Computed values

[DFT-PBEsol] triclinic Os2WMo3Te8 (P1, no. 1): formation energy referenced to the P-1 phases of Mo2OsTe4 and W2OsTe4 = -1.168 meV per atom